Computed values

tetragonal Zr5Te4 [I4/m], Cd at the Zr position (12-fold site), 1/15 substitution / optPBE-vdW (remark: doubtful: it includes the strain energy of another functional's geometry) / substitutional energy 0.96 eV
stannite CuZn2InS4 [I-42m], Hg at the Zn position, 1/8 substitution / HSE06 hybrid DFT (remark: doubtful: it includes the strain energy of another functional's geometry) / substitutional energy 1.53 eV
tetragonal PdCuAl2 [P4/mmm], Co at the Cu position, 1/8 substitution / GGA-PBEsol (remark: doubtful) / substitutional energy -0.58 eV
rhombohedral Mg3Y2Cu [R-3m], Co at the Cu position, 1/4 substitution / HSE06 hybrid DFT (remark: doubtful: it includes the strain energy of another functional's geometry) / substitutional energy 1.66 eV